Computed values

La8PtGe5 (space group I-4, no. 82)
functional: r²SCAN
elastic shear modulus: 25 GPa
Young's modulus E: 65 GPa

Hf2Ti2N3 (space group C2/m, no. 12)
functional: GGA-PBEsol
elastic shear modulus: 136 GPa
Young's modulus E: 341 GPa

Mg2ZnO3 (space group P-3m1, no. 164)
functional: r²SCAN
elastic shear modulus: 104 GPa
Young's modulus E: 261 GPa

Y2Hf2N3 (space group R-3m, no. 166)
functional: r²SCAN
elastic shear modulus: 128 GPa
Young's modulus E: 310 GPa

Sc5GeTe4 (space group I4/m, no. 87)
functional: r2SCAN+rVV10
elastic shear modulus: 39 GPa
Young's modulus E: 99 GPa

Y7Rh3 (space group P6_3mc, no. 186)
functional: r²SCAN
elastic shear modulus: 23 GPa
Young's modulus E: 60 GPa

Sc4In2O9 (space group P-3c1, no. 165)
functional: r²SCAN
elastic shear modulus: 79 GPa
Young's modulus E: 208 GPa

rock-salt LaTe (space group Fm-3m, no. 225)
functional: r²SCAN
elastic shear modulus: 23 GPa
Young's modulus E: 62 GPa

B20 NiSi (space group P2_13, no. 198)
functional: r²SCAN
elastic shear modulus: 45 GPa
Young's modulus E: 125 GPa
measured: NiSi (Pnma): Young's modulus 132 GPa (average for polycrystalline thin film)

Zr4BN (space group Imma)
functional: r²SCAN
elastic shear modulus: 64 GPa
Young's modulus E: 164 GPa

NiAlGe (space group F-43m)
functional: r²SCAN
elastic shear modulus: 59 GPa
Young's modulus E: 155 GPa

Mn4Fe3Al (space group R-3m, no. 166)
functional: r²SCAN
elastic shear modulus: 43 GPa
Young's modulus E: 108 GPa